When an O vacancy near the interface of monoclinic ZrO2(001) on amorphous SiO2 (4.6 Å into the amorphous SiO2 from interface 2, at a site bonded to 2 Si) is calculated with HSE06 (remark: one site in one model; not converged with the cell's size; this method missed its lab check), the CTL (+2/0) relative to the m-ZrO2 VBM is 2.22 eV, the depth of the (+2/0) transition level below the m-ZrO2 conduction-band edge is 2.99 eV, the ε(+2/0) − E_VBM, a-SiO2 is 2.83 eV and the (+2/0) charge transition level below the CBM of amorphous SiO2 is 4.64 eV.